Calculated properties

With r2SCAN+rVV10, we obtain for Ba3SiO [C2/m] a plasma energy of 0.65 eV, an rms electron group velocity at EF of 1.73 ×10⁵ m/s, a ρλ of 211 ×10⁻¹⁶ Ω m², a lowest plasma frequency ωp of 0.49 eV, a highest plasma frequency ωp in any direction of 0.78 eV and a best-axis ρλ of 153 ×10⁻¹⁶ Ω m².